Computed values

DFT (r2SCAN) run on Ag on the Si site at the Σ11 (113)[1-10] symmetric tilt grain boundary in fluorite CoSi2, substituting for Si 1.4 Å from the boundary plane, one solute atom per 0.94 nm² (remark: not checked against measurements) finished: solute segregation energy, referenced to a substitutional site in bulk CoSi2 (negative values favour segregation) = -1.42 eV